Calculated properties

A surface Zr atom (bonded to 6 O, and to C of the adsorbate; 1.2 Å below the adsorbate-free surface's top heavy atom) beside intact adsorbed 1,3-dimethylimidazol-2-ylidene on surface-hydroxylated m-ZrO2(-111) (4.5 OH_br/nm²) (areal coverage of 0.75 per square nanometer) was studied in r2SCAN+rVV10 (remark: a bond of the surface opens), where its minimum bond distance r_min(Zr–O) equals 2.08 Å, its longest Zr–O bond equals 2.25 Å and its r(Zr_surf–C_ads) equals 2.49 Å.